DFT results

[r2SCAN+rVV10] P42/nmc tetragonal ZrO₂, Eu on 6.25% of cation sites, compensating O vacancies on 1.56% of O sites, zero external stress, random alloy modelled by one Zr₃₀Eu₂O₆₃ SQS: mean Bader charge of Eu = 2.23 e, mean Bader charge of Zr = 2.69 e, mean Bader charge of O = -1.35 e